DFT results

Within r2SCAN meta-GGA, the (110) surface of V3W6Cr2 [C2/m] (4.2 Å film) is found to have a work function of 4.62 eV.

Within r2SCAN meta-GGA, a (100) film of TiMn2Ga3 (about 8 Å thick ({110} on the underlying tetragonal axes), with Zn for the outermost Ga) (remark: doubtful) is found to have a net magnetization of 1.04 μ_B/atom.

Within DFT (PBEsol), a neutral missing Pt atom in tetragonal intermetallic RuPt4 [I4/m] (30-atom host supercell) is found to have a mean density of states in a window of roughly ±0.4 eV centred on EF of 1.296 states/eV per atom.

Within DFT (PBEsol), rhombohedral intermetallic Ti2Co3Pt3 [R-3m] is found to have a mean density of states in a window of roughly ±0.4 eV centred on EF of 0.757 states/eV per atom, a spin polarisation in the vicinity of the Fermi level of -53.15 %, a G_VRH of 128.6 GPa, a Hill-averaged Young's modulus of 326.7 GPa, a single-crystal elastic constant C11 of 446.2 GPa and a single-crystal elastic constant C12 of 160.3 GPa.

the orthorhombic intermetallic Sc3Cu (1 0 0) surface [Pnma] (9.2 Å thick) was studied in r2SCAN meta-GGA, where its calculated E_gap equals 0.00 eV.

Mg2ZnS2Se [Cmc21] was studied in DFT-LDA, where its harmonic mean of the directional hole effective masses equals 0.559 mₑ.

Within TASK, a 2D slab of orthorhombic tantalum palladium telluride TaPdTe5 [Cmcm] (1-layer) is found to have a mean density of states in a window of roughly ±0.2 eV centred on EF of 0.316 states/eV per atom.

monoclinic francium lithium silver sulfide FrLiAg2S2 [C2/m] was studied in PBE0, where its median optical transition energy equals 7.317 eV.

Within PET-OMat-S (machine-learned potential), S replacing Se in tetragonal NbCs2SeCl5 [I4mm] (sublattice concentration 1/4) is found to have a substitution energy of -0.30 eV.

orthorhombic manganese gallium aluminum oxide MnGaAlO4 [Cmcm] was studied in r2SCAN meta-GGA (remark: not the ground state), where its lattice parameter along the a axis equals 5.841 angstrom, its unit cell dimension b equals 8.868 angstrom and its unit-cell parameter c equals 6.063 angstrom.

Within PET-OMAD-S (machine-learned potential), a neutral P interstitial in Ga6NP3As2 [Pm] (24-atom cell, from the pure elements) is found to have an E_form of 1.29 eV.

The (110) surface of In2SbTe [P4/mmm] (12.2 Å film) was studied in MS-B86bl, where its mean density of states in a window of roughly ±0.2 eV centred on EF equals 0.373 states/eV per atom.

KAuS3 [C2/c] was studied in AM05, where its effective mass of electrons equals 0.81 mₑ.

Sr2CaBN3 [P4/mmm] was studied in HISS, where its calculated E_gap equals 2.12 eV.

Cd substituting for Bi in Ca4Bi2Sb [I-42d] (1 in 8) was studied in DFT-LDA (remark: doubtful: it includes the strain energy of another functional's geometry), where its substitution energy equals 0.79 eV.

Bi replacing Sn in orthorhombic strontium tin oxide SrSnO3 [Cmcm] (sublattice concentration 1/6) was studied in r2SCAN meta-GGA (remark: doubtful: the moment doesn't fit the electron count, so bands are partly filled on this k-mesh), where its total spin moment per cell equals 0.778 μ_B and its largest on-site spin moment equals 0.116 μ_B.